Simulation summary

tetragonal Au1 Ti3 Zn2 in P4mm | PET-OMat-S (machine-learned potential) | lowest optical phonon at the zone centre (negative if imaginary): 90.85 cm⁻¹
trigonal C3 Si2 Ti1 in P3m1 | GW (G₀W₀@PBEsol) | calculated smallest direct gap: 1.866 eV
tetragonal Ag1 Cu1 Se4 Sn1 Zn1 in I-4 | PET-OMat-S (machine-learned potential) | volume: 25 Å³/atom
PdInAgCu in P4mm | DFT-PBEsol | density of states within about 0.2 eV of the Fermi level: 0.328 states/eV per atom | mean Fermi velocity: 8.572 10⁵ m/s | Drude plasma energy (mean over directions): 7.347 eV | Drude plasma energy (in the basal plane): 7.437 eV | Drude plasma energy (along c): 7.163 eV | resistivity times mean free path, ρλ (mean over directions): 9.075 10⁻¹⁶ Ω m²
orthorhombic Al1 In4 N3 P2 in Imm2 | DFT-PBEsol | calculated band gap: 0.0 eV
8H-SiC | DFT-r2SCAN | calculated band gap: 2.1 eV; vs observed: band gap = 2.86 eV (8H, indirect, exciton gap)
Zn2SSe in I-42d, -1% biaxial strain in the (110) plane | DFT-r2SCAN | lowest optical phonon at the zone centre (negative if imaginary): 78.82 cm⁻¹
tetragonal O8 Sr1 W2 Zn1 in I-4 | DD-r2SCANH | calculated smallest direct gap: 5.340 eV
trigonal Hf1 N3 Nb1 Ti1 in P312 | PET-OMat-S (machine-learned potential) (remark: without LO-TO splitting) | highest zone-center phonon frequency: 550 cm-1
hexagonal Se1 Zn1 in P6422 | DFT-HSE06 | highest zone-centre vibration of the computed cell: 226.8 cm⁻¹
rhombohedral O2 Sr1 Zn1 in R-3m | SevenNet-l3i5 (machine-learned potential) | formation energy: -2.0 eV/atom
trigonal Be3 Hg2 S6 Zn1 in P3m1, -3.6% biaxial strain in the (0001) plane, other dimensions held | DFT-PBEsol | energy relative to the unstrained cell: 24.91 meV/atom | mean in-plane stress, positive in tension: -6.552 GPa
hexagonal Ag1 Co2 Cu1 O4 in P-6m2 | SCAN+rVV10 (remark: doubtful) | hole mass (harmonic mean over directions): 7.498 m_e
orthorhombic Cu1 Se3 Sn1 Y1 in Ama2 | BEEF-vdW | calculated band gap: 1.4 eV
monoclinic Te1 Ti5 in C2/m, on the lattice of Zr5Te | DFT-PBEsol | lowest optical phonon at the zone centre (negative if imaginary): 54.28 cm⁻¹
monoclinic Ga2 O7 Si2 in C2/m | SevenNet-0 (machine-learned potential) (remark: without LO-TO splitting) | highest zone-center phonon frequency: 1169 cm-1